[r2SCAN] InGaZnO4 (amorphous, low density, 4.75 g/cm³), Ga atom (bonded to 4 O; 2.46 Å from the defect) at an O vacancy (charge 0; the missing O was bonded to 1 In and 2 Ga; nearest metals In at 1.6 Å, Ga at 1.6 Å, Ga at 2.5 Å, Ga at 3.3 Å and Ga at 3.6 Å) (remark: not checked against measurements; a learned potential made the glass; includes a lasting rearrangement of the glass; with the core hole its sign may differ): initial-state Ga 1s binding-energy shift (relative to its element's mean in the defect-free film) = 0.24 eV, initial-state Ga 1s binding-energy shift (relative to the same atom without the defect) = 0.01 eV